At the PBEsol on rescaled RPBE geometries level, P_i diffusion in Co (P6_3/mmc) (ferromagnetic phase) (remark: not checked against measurements) shows a classical (001) in-plane migration barrier (no ZPE) of 0.35 eV and an in-plane migration barrier in the (001) plane, ZPE-corrected with RPBE of 0.33 eV.